Calculated properties

Formula  Case  Theory  Remark  Result
a-Al₂O₃ (7.2 OH/nm²)  reaction O-H* + MoO2Cl2 → O-MoO2Cl* + HCl at a full inhibitor layer of methanesulfonic acid (bound by MeSO3H + OH* → CH3SO3* + H2O; 3.6 per nm²), 1.11 nm² cell  HSE06-D3(BJ)//r²SCAN+rVV10  not checked against measurements; one patch of a glass that a learned potential made; the slab has a lower form  ETS relative to the separated reactants 1.06 eV; activation energy Ea referenced to the adsorbed state 2.10 eV; reaction energy from the separated reactants to the adsorbed products 0.14 eV; ΔE_rxn (separated reactants → separated products) 0.35 eV
SiOCH model surface of methylated a-SiO₂ (2.8 Si-CH₃/nm², 1.4 OH/nm²)  reaction [CO2]H* + RuO4 → [CO2]ORuO2(OH)* at a full inhibitor layer of HCOOH (bound by HCOOH + OH* → CHO2* + H2O; 1.4 per nm²), 1.45 nm² cell  optB88-vdW//r²SCAN+rVV10  not checked against measurements; one patch of a glass that a learned potential made; the slab may have a lower form  ETS relative to the separated reactants 0.26 eV; activation energy Ea referenced to the adsorbed state 0.88 eV; reaction energy from the separated reactants to the adsorbed products -1.68 eV
Cu₂O(100) with 5.6 bridging OH/nm² (model of native copper oxide)  reaction [C2H5O]* + Ru(tmm)(CO)3 → [C2H5O]Ru(tmm)(CO)2* + CO (Ru(tmm)(CO)3 = tricarbonyl(trimethylenemethane)ruthenium) at a full inhibitor layer of ethanol (bound by EtOH + OH* → C2H5O* + H2O; 5.6 per nm²), 1.43 nm² cell  HSE06-D3(BJ)//r²SCAN+rVV10  not checked against measurements; from a constrained structure, not a true saddle  ETS relative to the separated reactants 4.05 eV; activation energy Ea referenced to the adsorbed state 4.48 eV
HfO₂ (amorphous)  reaction Hf-O + H2O → Hf-OH + H-O of one molecule with one Hf-O bond, at one 2.2 Å bond picked as typical, with the attacked Hf bonded to 6 O, and the leaving O to 4 Hf at angles of 99°, 102° and 105° to the bond  rev-vdW-DF2 on r²SCAN+rVV10 geometries  barely checked against measurements; a learned potential made the glass; other bonds change too; probably about 0.2 eV too low, to judge by coupled cluster on molecules; the search is unsure in glasses with a metal; the attacked bond doesn't fully break; a higher saddle may lie on the way  TS energy (relative to the isolated molecule and bare glass) 1.76 eV
H-covered Ru(0001) (1 ML, fcc sites)  reaction MoCl5 → MoCl4* + Cl*, 1.01 nm² cell  r²SCAN+rVV10  this method missed its lab check on barriers  ETS relative to the separated reactants -0.43 eV
a-Si₃N₄ surface bearing 4.3 NH₂ groups and 4.3 NH groups per nm²  reaction [C5H7O2]* + HfI4 → I* + [C5H7O2]HfI3 at a full inhibitor layer of acetylacetone (enol) (bound by Hacac + NH2* → C5H7O2* + NH3; 3.4 per nm²), 1.16 nm² cell  r²SCAN+rVV10  not checked against measurements; a higher saddle may lie on the way; its edge-sharing tetrahedra may be unusually reactive; one patch of a glass that a learned potential made; the slab has a lower form  ETS relative to the separated reactants 2.34 eV; activation energy Ea referenced to the adsorbed state 3.88 eV
clean (100)-oriented TiN surface  reaction [C6H5N]H* + Ru(EtCp)(dmpd) → [C6H5N]Ru(EtCp)* + Hdmpd (Ru(EtCp)(dmpd) = (2,4-dimethylpentadienyl)(ethylcyclopentadienyl)ruthenium) at a full inhibitor layer of aniline (bound by aniline → C6H6N* + ½ H2; 4.5 per nm²), less one molecule per cell,, 1.78 nm² cell  rev-vdW-DF2//r²SCAN+rVV10  not checked against measurements; from a constrained structure, not a true saddle  ETS relative to the separated reactants 4.27 eV
amorphous TiO2 with 4.1 OH per nm²  reaction O-H* + MoO2Cl2 → O-MoO2Cl* + HCl at a full inhibitor layer of bis(dimethylamino)dimethylsilane (bound by SiMe2(NMe2)2 + H* → SiC4H12N* + C2H7N; 2.0 per nm²), 1.46 nm² cell  r²SCAN+rVV10  not checked against measurements; one patch of a glass that a learned potential made  ETS relative to the separated reactants 0.02 eV; activation energy Ea referenced to the adsorbed state 1.22 eV; inhibitor-induced shift in transition-state energy (inhibited minus uninhibited surface, each at its best site) 0.89 eV; reaction energy from the separated reactants to the adsorbed products -0.43 eV; ΔE_rxn (separated reactants → separated products) -0.11 eV
clean molybdenum (110) surface  reaction MoOF4 → MoOF3* + F* at a full inhibitor layer of acetylacetone (enol) (bound by Hacac → C5H7O2* + ½ H2; 3.3 per nm²), 1.54 nm² cell  r²SCAN+rVV10  not checked against measurements; other bonds change too; the top may be a constrained point on the way into the layer  ETS relative to the separated reactants 0.05 eV
clean tungsten (110) surface  reaction Hf(NMe2)4 → Hf(NMe2)3* + NMe2* (Hf(NMe2)4 = tetrakis(dimethylamido)hafnium) at a full inhibitor layer of butyl(dimethylamino)dimethylsilane (bound by SiMe2(nBu)(NMe2) → SiC8H20N* + ½ H2; 2.0 per nm²), less one molecule per cell,, 1.48 nm² cell  r²SCAN+rVV10  not checked against measurements; from a constrained structure, not a true saddle; the top may be a constrained point on the way into the layer  ETS relative to the separated reactants -0.52 eV; inhibitor-induced shift in transition-state energy (inhibited minus uninhibited surface, each at its best site) 3.06 eV
clean copper (111) surface  reaction HfCl4 → HfCl3* + Cl* at a full inhibitor layer of CF3COOH (bound by CF3COOH → C2O2F3* + ½ H2; 6.1 per nm²), less one molecule per cell,, 1.48 nm² cell  r²SCAN+rVV10  not checked against measurements; the inhibitors move aside, over an unknown barrier; the top may be a constrained point on the way into the layer  ETS relative to the separated reactants -0.40 eV; inhibitor-induced shift in transition-state energy (inhibited minus uninhibited surface, each at its best site) 0.71 eV
m-ZrO₂(-111) hydroxylated with 4.5 bridging OH nm⁻²  reaction Ru(tmm)(CO)3 → Ru(tmm)(CO)2* + CO (Ru(tmm)(CO)3 = tricarbonyl(trimethylenemethane)ruthenium) at a full inhibitor layer of trimethoxy(propyl)silane (bound by Si(nPr)(OMe)3 + H* → SiC5H13O2* + CH4O; 2.3 per nm²), 1.33 nm² cell  rev-vdW-DF2//r²SCAN+rVV10  not checked against measurements; from a constrained structure, not a true saddle  ETS relative to the separated reactants 5.23 eV; activation energy Ea referenced to the adsorbed state 5.62 eV; inhibitor-induced shift in transition-state energy (inhibited minus uninhibited surface, each at its best site) 4.31 eV
Hf₂Si₂O₅N₂ (amorphous)  reaction Hf-N + NH3 → Hf-NH2 + H-N of one molecule with one Hf-N bond, lowest found in a search over such bonds  PBE0-D3(BJ) on r²SCAN+rVV10 geometries  barely checked against measurements; a learned potential made the glass; probably about 0.2 eV too low, to judge by coupled cluster on molecules; the search is unsure in glasses with a metal; the attacked bond doesn't fully break; a higher saddle may lie on the way  TS energy (relative to the isolated molecule and bare glass) -0.28 eV
amorphous Si₂N₂O surface terminated with 1.7 NH₂, 3.4 OH and 3.4 NH groups per nm²  reaction O-H* + MoCl5 → O-MoCl4* + HCl, 1.18 nm² cell  optB88-vdW//r²SCAN+rVV10  r2SCAN+rVV10 missed its lab check on barriers; its edge-sharing tetrahedra may be unusually reactive; one patch of a glass that a learned potential made; the products lie above the transition state; the saddle may be that of another motion; the slab has a lower form  ETS relative to the separated reactants -0.94 eV; largest barrier from a minimum on the path itself 1.12 eV
native oxide of tungsten, modeled as amorphous WO₃ with 4.1 OH per nm²  reaction O-H* + MoO2Cl2 → O-MoO2Cl* + HCl at a full inhibitor layer of ethanol (bound by EtOH + OH* → C2H5O* + H2O; 3.4 per nm²), less one molecule per cell,, 1.46 nm² cell  r²SCAN+rVV10  not checked against measurements; from a constrained structure, not a true saddle; one patch of a glass that a learned potential made  ETS relative to the separated reactants -0.15 eV; activation energy Ea referenced to the adsorbed state 0.62 eV; inhibitor-induced shift in transition-state energy (inhibited minus uninhibited surface, each at its best site) 0.14 eV
hydrogenated amorphous silicon carbide (a-SiC:H, 42 at.% H, Si₄₀C₄₄H₆₀ cell)  reaction Si-C + H2O → Si-OH + H-C of one molecule with one Si-C bond, at one 1.9 Å bond picked for a low transition state, with the attacked Si bonded to 4 C, and the leaving C to 4 Si at angles of 86°, 121° and 122° to the bond  PBE0-D3(BJ) on r²SCAN+rVV10 geometries  barely checked against measurements; the glass is a bond-switching model; probably about 0.2 eV too low, to judge by coupled cluster on molecules  TS energy (relative to the isolated molecule and bare glass) 1.22 eV; activation energy relative to the molecule's lowest-energy state next to the bond 1.47 eV